When the antifluorite K2Se(111) surface (space group #225) (8.6 Å thick layer) is calculated with PBE+D3 (remark: doubtful: it includes the strain energy of another functional's geometry), the surface energy is 0.2 J/m2.

When Y2InGa9N12 (space group P1) is calculated with PBE, the volume is 13 Å³/atom.

We ran PBE on the ordered Sn0.5Ge0.5(0001) surface (space group #187) (H-passivated thin film, t = 7.0 Å) and found that its ionization energy is 4.4 eV.

When the ordered Ta0.5Nb0.5N(11-20) surface (space group #187) (4.4 Å thick layer) is calculated with PBEsol, the mean distance to the nearest neighbour is 2.025 Å, the distance between the film's outermost nuclei is 2.904 Å and the shortest distance between two atoms is 1.986 Å.